Q: What does rev-vdW-DF2 give for CH₃CH(CH₃)NC(CH₂)NCH(CH₂)CH₂ adsorbed on the NiSi (010) facet terminated by nickel and silicon (b axis shortest, c axis longest) (remark: this method missed its lab check)?
A: The formation energy (against CH4(g), NH3(g) and H2(g)) is 5.46 eV.

Q: What does HISS give for amorphous indium gallium oxide (In:Ga = 1:5 in atomic ratio) with interstitial oxygen (at a site where it rests at charge 0 as a peroxide ion, with O bonded to Ga at 1.86 Å, Ga at 2.35 Å, and O bonded to Ga at 2.04 Å, Ga at 2.19 Å, In at 2.32 Å, Fermi level at the conduction band minimum, against ½O2) (remark: a learned potential made the glass; not checked against measurements, and a related check on crystals missed; one site in one model; includes a lasting rearrangement of the glass)?
A: The formation energy (charge 0) is 0.86 eV and the formation energy (charge -2) is -2.82 eV.

Task: estimate the rev-vdW-DF2 result for CCHC on O-precovered Ir(111) (5.8 O/nm²) (periodic surface cell of 1.03 square nanometres) (remark: this method missed its lab check on clean surfaces).
Answer: formation energy (against CH4(g) and H2(g)) 4.49 eV and change in adsorption energy from the clean surface (positive if weaker) 0.70 eV

Q: What does r2SCAN+rVV10//rev-vdW-DF2 give for cyclo[CH2CH2CH2CH2CH2CH] adsorbed on Si/Ti-terminated C54-TiSi2(131) (axes a < b < c) (remark: the same calculation in rev-vdW-DF2 missed its lab check)?
A: The formation energy (against CH4(g) and H2(g)) is 3.97 eV.